Simulation summary

compound; case; functional; remark; log10 of the equilibrium fractional coverage by the intact molecule, ignoring reactions (250 °C)
bare TiN(100) slab; "tricarbonyl(trimethylenemethane)ruthenium adsorbed on a full inhibitor layer of thiophene (bound by thiophene → C4H3S* + ½ H2; 3.9 per nm²), less one molecule per cell,, 1.78 nm² cell, gas at 10 Pa"; transition-state theory on r2SCAN+rVV10; "not checked against measurements; with estimated vibrations"; -1.5
bare W(110) slab; "methoxo(methyl)bis(methylcyclopentadienyl)hafnium adsorbed on a full inhibitor layer of 3-hexyne (bound by hexyne → C6H9* + ½ H2; 3.4 per nm²), less one molecule per cell,, 1.48 nm² cell, gas at 10 Pa"; transition-state theory on rev-vdW-DF2//r2SCAN+rVV10; "not checked against measurements; with estimated vibrations"; -7.8